methylated amorphous SiO2 (a model of SiOCH), with 2.8 Si-CH3 and 1.4 OH per nm², reaction C2H3O2* + N2H4 → AcOH + NHNH2* at a full inhibitor layer of acetic acid (bound by AcOH + OH* → C2H3O2* + H2O; 0.7 per nm²), 1.45 nm² cell / optB88-vdW//r2SCAN+rVV10 (remark: r2SCAN+rVV10 missed its lab check on layers' densities and losses; one patch of a glass that a learned potential made; the slab may have a lower form) / reaction energy from the separated reactants to the adsorbed products: -0.15 eV / overall energy change of reaction from isolated reactants to isolated products: 0.41 eV / desorption energy of the gaseous by-product: 0.56 eV
aminated (001) facet of monoclinic HfO2 with bridge sites occupied by NH2 at 3.8 groups/nm² and OH at 3.8 groups/nm², reaction [C6H5N]H* + HfCl4 → [C6H5N]HfCl3* + HCl at a full inhibitor layer of aniline (bound by aniline + NH2* → C6H6N* + NH3; 3.8 per nm²), less one molecule per cell,, 1.06 nm² surface unit cell / optB88-vdW//r2SCAN+rVV10 (remark: not checked against measurements; the slab has a lower form) / overall energy change of reaction from isolated reactants to isolated products: -0.34 eV
bare TiN(100) surface, reaction MoO2Cl2 → MoO2Cl* + Cl* at a full inhibitor layer of 1-octanethiol (bound by OctSH → C8H17S* + ½ H2; 5.6 per nm²), 1.78 nm² surface unit cell / optB88-vdW//r2SCAN+rVV10 (remark: not checked against measurements; other bonds change too) / reaction energy from the separated reactants to the adsorbed products: -0.85 eV